With r²SCAN, we obtain for La₂CF in R3̄m an ε″ (interband, 0.5 eV) of 3.7, an ε″ (interband, 0.75 eV) of 2.2, an ε″ (interband, 1 eV) of 9.1, an ε″ (interband, 1.25 eV) of 3.9, an ε″ (interband, 1.5 eV) of 3.0 and an ε″ (interband, 2 eV) of 3.9.
With r²SCAN, we obtain for ordered ScMg₀.₅Zn₁.₅ in P3̄m1 an ε″ (interband, 0.5 eV) of 83, an ε″ (interband, 0.75 eV) of 47, an ε″ (interband, 1 eV) of 31, an ε″ (interband, 1.25 eV) of 22, an ε″ (interband, 1.5 eV) of 16 and an ε″ (interband, 2 eV) of 15.